1. CaY2S4 (calcium yttrium sulfide) (#62): r2SCAN meta-GGA formation energy -2.40 eV/atom
2. Rb2CoTiS4 (rubidium cobalt titanium sulfide) (#70): r2SCAN+rVV10 formation energy -1.34 eV/atom
3. intermetallic Y2PtGa3 (#69): r2SCAN meta-GGA width of hyperbolic range 0.00 eV, mean interband ε2 from 800 to 2500 nm 25
4. FrNaCdSe2 (francium sodium cadmium selenide) (#119): HSE06 hybrid DFT calculated least direct gap 2.09 eV, calculated band gap with spin-orbit coupling 1.96 eV, calculated least direct gap with spin-orbit coupling 1.96 eV
5. CeScSi (cerium scandium silicide) (#139): r2SCAN meta-GGA unscreened plasma energy of free electrons 1.90 eV, least unscreened plasma energy over polarisations 1.38 eV, lowest plasmon 13.67 eV, sunlight absorbed by an opaque piece 52 %, daylight through a 10 nm film 29 %, width of hyperbolic range 0.00 eV
6. Rh4Pd2Sn2B (rhodium palladium tin boride) (#139): r2SCAN meta-GGA formation energy -0.42 eV/atom
7. Sr2PtIrN2 (strontium platinum iridium nitride) (#47): r2SCAN meta-GGA (remark: metallic, and in good metals electrons carry most of the heat) electronic thermal conductivity by Wiedemann Franz at 300 K 170 W/(m K), bulk over shear modulus 2.14, longitudinal sound speed 4.60 km/s, transverse sound speed 2.47 km/s, mean sound speed 2.76 km/s, Debye temperature 309 K, minimum lattice thermal conductivity 0.75 W/(m K)
8. Rh2InP (rhodium indium phosphide) (#59): r2SCAN meta-GGA field gradient Vzz (Rh) 6.47 ×10²¹ V/m², field gradient's asymmetry (Rh) 0.52, field gradient Vzz (In) -9.16 ×10²¹ V/m², field gradient's asymmetry (In) 0.56, quadrupole coupling size (In) 171 MHz, highest NQR line (In) 27.8 MHz
9. intermetallic Pd4Ag3Zn2 (#12): r2SCAN meta-GGA resistivity times mean free path along worst axis 14.9 ×10⁻¹⁶ Ω m²
10. Cu3MnS4 (copper manganese sulfide) (#215): r2SCAN meta-GGA mean spins with what they induce (Mn) 2 μB
11. intermetallic W2CoIr5 (#38): r2SCAN meta-GGA volume 14.1 Å³/atom
12. Rb2PuF5 (Pnma): r2SCAN+U magnetic moment 0.00 μB/atom